First-principles data

| Crystal | Symmetry | System | Functional | Remark | Result |
|---|---|---|---|---|---|
| Ga3AlN3Sb | P3m1 | - | r2SCAN | - | density of states within about 0.2 eV of the Fermi level 0.117 states/eV per atom |
| Fe3PtB2 | Fmm2 | cell parameters taken from Fe3NiB2 | HISS | - | density of states within about 0.2 eV of the Fermi level 0.209 states/eV per atom; spin polarisation near the Fermi level -6.59 %; largest spin moment on one atom 2.985 μB |
| Y2ZnIn | P4/mmm | - | PBEsol | - | density of states within about 0.2 eV of the Fermi level 0.727 states/eV per atom; mean Fermi velocity 3.096 10⁵ m/s; shear modulus (Hill average) 36.33 GPa; Young's modulus (Hill average) 92.25 GPa; elastic constant C11 94.01 GPa; elastic constant C12 50.03 GPa |
| WMoPt2 | P4/mmm | - | r2SCAN | - | density of states within about 0.2 eV of the Fermi level 0.748 states/eV per atom; mean Fermi velocity 3.329 10⁵ m/s; Drude plasma energy (mean over directions) 4.966 eV; Drude plasma energy (in the basal plane) 4.654 eV; Drude plasma energy (along c) 5.538 eV; resistivity times mean free path, ρλ (mean over directions) 10.70 10⁻¹⁶ Ω m² |
| Nb3Rh | Pm-3n | - | mBEEF | - | density of states within about 0.2 eV of the Fermi level 0.679 states/eV per atom |
| TiRh2Cu | P4/mmm | - | HSE06 | - | density of states within about 0.2 eV of the Fermi level 0.575 states/eV per atom; mean Fermi velocity 4.106 10⁵ m/s; shear modulus (Hill average) 93.26 GPa; Young's modulus (Hill average) 245.0 GPa; elastic constant C11 316.9 GPa; elastic constant C12 147.4 GPa |
| NiAgCu2 | P2/m | - | r2SCAN | - | density of states within about 0.2 eV of the Fermi level 0.508 states/eV per atom; mean Fermi velocity 5.025 10⁵ m/s; Drude plasma energy (mean over directions) 5.873 eV; resistivity times mean free path, ρλ (mean over directions) 8.964 10⁻¹⁶ Ω m² |
| NiAuSn | I4/mmm | - | PBEsol | - | density of states within about 0.2 eV of the Fermi level 0.662 states/eV per atom |
| BaAuInGe2 | I4mm | - | HSE06 | - | density of states within about 0.2 eV of the Fermi level 0.301 states/eV per atom |
| Fr2WOCl5 | I4mm | - | optB86b-vdW | doubtful: the average over energy may be far from the value at the Fermi level itself, and can even change the other way | density of states within about 0.2 eV of the Fermi level 0.511 states/eV per atom |
| Ti3Mo2Cu | P4/mmm | - | HSE06 | - | density of states within about 0.2 eV of the Fermi level 0.731 states/eV per atom |
| In2Au4AsBi | I4/mmm | - | AM05 | doubtful | density of states within about 0.2 eV of the Fermi level 0.473 states/eV per atom |